Task: estimate the r2SCAN+rVV10 with HSE06 band edges result for cubic ZnS(110) grown on Si(110) (remark: this method missed its lab check).
Answer: E$_c$(ZnS) - E$_c$(Si) 0.68 eV

Q: What does r2SCAN+rVV10 with HSE06 band edges give for PbSe(100) grown on PdS(001)?
A: The E$_v$(PbSe) - E$_v$(PdS) is 0.55 eV.

Q: What does r²SCAN give for Mo2C on ZnSe(001)?
A: The interface energy is 1.82 J/m^2.

Q: What does r2SCAN+rVV10 with dielectric-dependent hybrid r2SCAN band edges give for AlGaAs$_2$(100) [zincblende (110)] grown on CuBr(110) (remark: not checked against measurements)?
A: The E$_v$(AlGaAs$_2$) - E$_v$(CuBr) is 0.90 eV and the E$_c$(AlGaAs$_2$) - E$_c$(CuBr) is 0.08 eV.

Q: What does r2SCAN with hybrid band edges give for a-Si$_{0.9}$Ti$_{0.1}$O$_{1.71}$N$_{0.19}$ in contact with 4H-SiC (remark: a learned potential made the glass; this method failed a lab check: barrier for electrons)?
A: The conduction band discontinuity (barrier for electrons) is 2.131 eV.

Q: What does r²SCAN give for amorphous Si1O1.22N0.52 on SiGe (remark: a learned potential made the glass; this method failed its lab check)?
A: The dielectric layer mass density is 2.412 g/cc and the high-frequency dielectric constant of the insulator is 2.592.

Task: estimate the r2SCAN+rVV10 with HSE06 band edges result for Sn(100) in contact with NaF(110).
Answer: Schottky barrier Φ$_n$ 3.62 eV

Q: What does r2SCAN+rVV10 give for P63/mmc MoS2(0001) on Pnma Zr3N4(100)?
A: The work of interfacial separation is 0.46 J/m^2, the shortest film–substrate distance is 2.82 angstrom and the interface dipole is 0.18 eV.

Task: estimate the r2SCAN+rVV10 result for Zn(0001) on HfSiO4(101) (zircon structure) (remark: this method failed a lab check: a work of adhesion's change between two substrates).
Answer: work of separation (WoS) 0.88 J/m^2 and work of adhesion (lesser of the work of separation and twice the metal surface energy) 0.88 J/m^2

Task: estimate the r2SCAN with HSE06 band edges result for crystalline AlV on amorphous ZrO2 with 7 O/nm² between them (remark: a learned potential made the glass; doubtful).
Answer: Schottky barrier Φ$_p$ 4.14 eV

Q: What does r2SCAN with HSE06 band edges give for V3B2 on 3C-SiC(001) (remark: this method failed its lab check)?
A: The Schottky barrier Φ$_n$ is 0.15 eV and the Schottky barrier Φ$_p$ is 2.07 eV.

Q: What does r2SCAN+rVV10 give for a ZnTiO$_3$(10-14)/MgTi$_2$O$_5$(001) stack?
A: The work of interfacial separation is 1.10 J/m^2, the shortest film–substrate distance is 1.92 angstrom and the interface dipole is 0.51 eV.

Q: What does HSE06 give for InGaSb$_2$(100) [zincblende (110)] grown on CuInTe$_2$(110) (remark: not checked against measurements)?
A: The E$_v$(InGaSb$_2$) - E$_v$(CuInTe$_2$) is 0.40 eV and the E$_c$(InGaSb$_2$) - E$_c$(CuInTe$_2$) is -0.32 eV.

Task: estimate the r2SCAN+rVV10 with HSE06 band edges result for Rh(001) in contact with polar orthorhombic hafnia-structured ZrO$_2$(210).
Answer: Schottky barrier Φ$_n$ 2.29 eV

Task: estimate the r2SCAN with HSE06 band edges result for the Sn/AlGaN$_2$(000-1) interface (remark: this method failed its lab check).
Answer: Schottky barrier Φ$_n$ 2.79 eV and Schottky barrier Φ$_p$ 1.39 eV

Q: What does r2SCAN+rVV10 give for a TmAu(111)/SrMg$_2$As$_2$(0001) stack (remark: this method failed a lab check: work of separation)?
A: The work of interfacial separation is 1.41 J/m^2.